Calculated properties

We ran r²SCAN on r²SCAN+rVV10 geometries on a surface Si atom (bonded to 3 O, and to O of the adsorbate; 1.5 Å below the adsorbate-free surface's top heavy atom) beside reacted BuPO3H2 (split into C4H10O3P (on Si) and H (on O)) on dried non-crystalline SiO2 with strained, surface-exposed Si and free OH at an areal density of 1.4 nm⁻² (surface coverage 0.69 nm⁻²) (remark: one small patch, and a learned potential made the glass; the surface is metastable, as it has a lower form; other products may be lower) and found that its Bader charge of Si (ground state) is 3.23 e and its Bader charge of Si (with the core hole, counting its charge) is 3.50 e.
When a surface Si atom (bonded to 3 Si, and to Cl of the adsorbate; 0.3 Å below the adsorbate-free surface's top heavy atom) beside reacted SiH2Cl2 (split into ClH2Si (on Si) and Cl (on Si)) on bare Si(100) in the p(2×2) buckled-dimer reconstruction (surface coverage 0.85 nm⁻²) is calculated with r²SCAN on r²SCAN+rVV10 geometries (remark: other products may be lower), the Bader charge of Si (ground state) is 0.66 e and the Bader charge of Si (with the core hole, counting its charge) is -0.52 e.